First-principles data

| Crystal | Symmetry | System | Theory | Remark | Engineering shear strain at the peak stress [%] |
|---|---|---|---|---|---|
| Ga2O3 | C2/m | β-Ga2O3 type, a > c > b, monoclinic angle 104°, pure shear stress on the (100) plane in the [00-1] direction | DFT-r2SCAN | not checked against measurements | 21 |
| Al2O3 | R-3c | corundum structure, (11-20)[1-100] shear, all other stress components relaxed | DFT-r2SCAN | not checked against measurements; in r2SCAN an instability sets in before the peak | 17.5 |
| Au | Fm-3m | (001)[100] shear loading, all other σij = 0 | DFT-PBEsol | not checked against measurements; so low a stress is rough, and there may be a later peak | 6.1 |
| RuAl | Pm-3m | in shear on (110) along [1-11], other stresses relaxed | DFT-PBEsol | not checked against measurements; in r2SCAN an instability sets in before the peak | 24.5 |
| W | Im-3m | (001)[100] shear loading, all other σij = 0 | DFT-PBEsol | not checked against measurements | 23.5 |
| Ta | Im-3m | (112)[11-1] shear loading, all other σij = 0 | RPBE | not checked against measurements; the structure may change to another form before the highest stress; the functionals may not fail in the same way | 42 |
| SiC | F-43m | (111)[1-10] shear loading, all other σij = 0 | RPBE | not checked against measurements | 35 |
| LiTaO3 | R3c | LiNbO3-type, (11-20)[1-100] shear, other stress components relaxed | DFT-r2SCAN | not checked against measurements; in r2SCAN an instability sets in before the peak | 17.5 |